{"formula": "Rb3Bi3UTe8", "sg": "R-3m", "xc": "r2SCAN+rVV10 shifted to the HSE06 gap", "refractive index extrapolated to infinite wavelength": 2.80, "optical permittivity ε_opt": 7.82, "refractive index at 589 nm": 3.14, "double refraction at long wavelengths": 0.333, "birefringence at a wavelength of 589 nm": 0.522, "direct absorption onset at α = 1 μm⁻¹ [eV]": 2.59}
{"formula": "CsSnSeS2", "sg": "P-1", "xc": "r2SCAN+rVV10", "distance between nearest selenium atoms [angstrom]": 2.38, "nearest-neighbour bond length d(Sn–S) [angstrom]": 2.42, "nearest-neighbour bond length d(Cs–S) [angstrom]": 3.51}